Simulation summary

## Y4AsP2 in P2_1/m, No. 11, Lu atom occupying an Y lattice site (next to 4 P), 1 in 16
HSE results
DOS within ~0.4 eV of EF: 0.445 states/eV per atom

## TiCo6Si6 in P6/mmm, (10-11) surface, 3.6 Å film
HSE results
net magnetic moment μ: 0.77 μB per atom

## GeSb2S4 in R3m, No. 160, neutral vacant S site (site 1 of 4), 28-atom cell, from the pure elements
PET-OMAD-S (machine-learned potential) results
remark: doubtful: it includes the strain energy of another functional's geometry
formation enthalpy: 1.71 eV

## Ca9Sn3O2 in P-3m1, No. 164, Mg atom occupying a Ca lattice site (14-fold site), 1 in 18
HSE results
calculated largest energy gap near the Fermi level: 0.406 eV
calculated energy separation between the highest filled and lowest empty states: 0.406 eV